Pt10Tl2AsP in Pmmm | PBEsol | E_f -0.20 eV/atom
monoclinic Al2 Cu1 Ni1 in Cm | LAK (remark: doubtful: it includes the strain energy of another functional's geometry) | E_f -0.37 eV/atom
orthorhombic Ge1 Na2 O3 in Cmc2₁ | PBE | E_f -1.76 eV/atom
monoclinic Pt1 S4 W1 in P2/m | PBE+D3(BJ) | E_f -0.41 eV/atom
monoclinic Hf2 Ir1 Si4 Ti1 in Pm | PET-OMAD-S (machine-learned potential) | E_f -0.67 eV/atom
monoclinic Al3 N6 Sc2 Y1 in C2/m | r²SCAN (remark: doubtful: it includes the strain energy of another functional's geometry) | E_f -1.62 eV/atom
B11 ZrAg in P4/nmm | PBEsol | E_f -0.15 eV/atom
tetragonal ordered HgS₀.₅Te₀.₅ in P-4m2 | PBEsol | E_f -0.14 eV/atom
orthorhombic Mg1 Na2 O4 Si1 in C222₁ | LAK (remark: doubtful: it includes the strain energy of another functional's geometry) | E_f -2.74 eV/atom
wurtzite CdTe in P6₃mc, initial space group Cmc21 | WC | E_f -0.38 eV/atom [lab value: CdTe (ZnS type, F-43m): formation enthalpy -24.33 kcal/mol (298 K)]
tetragonal ordered InP₀.₆As₀.₄ in I-4m2 | SCAN | E_f -0.32 eV/atom
hexagonal Co1 Ge1 Pd1 in P6₃/mmc | PBEsol (remark: not the ground state) | E_f -0.14 eV/atom
HfZr2TiSi4 in Pmm2 | PET-MAD-S 1.6 (machine-learned potential) | E_f -0.52 eV/atom
tetragonal O3 Sn1 Sr1 in P4/mbm | PBE+D3(BJ) (remark: doubtful: it includes the strain energy of another functional's geometry) | E_f -2.22 eV/atom
K2BaSi4 in Ima2 | r²SCAN+D4 | E_f -0.22 eV/atom
hexagonal S2 Se1 Ti3 in P-6m2 | PET-OMat-S (machine-learned potential) | E_f -1.35 eV/atom